Computed values

At the PBEsol level, CrRu2Pt6 (No. 12) (remark: not the ground state) shows a longitudinal acoustic velocity (polycrystalline average) of 4.802 km/s, an aggregate shear-wave velocity V_S of 2.389 km/s and a Debye temperature from elastic constants of 328.7 K. According to MACE-MPA-0 (machine-learned potential), inverse Heusler Fe2CoSi (No. 216) has a longitudinal acoustic velocity (polycrystalline average) of 6.852 km/s, an aggregate shear-wave velocity V_S of 3.641 km/s and a Debye temperature from elastic constants of 543.4 K. At the SevenNet-l3i5 (machine-learned potential) level, FeIn12 (No. 204) shows a longitudinal acoustic velocity (polycrystalline average) of 2.329 km/s, an aggregate shear-wave velocity V_S of 0.395 km/s and a Debye temperature from elastic constants of 46.01 K. At the HSE06 level, GaAlBP3 (No. 8) shows a longitudinal acoustic velocity (polycrystalline average) of 7.953 km/s, an aggregate shear-wave velocity V_S of 4.737 km/s and a Debye temperature from elastic constants of 605.3 K.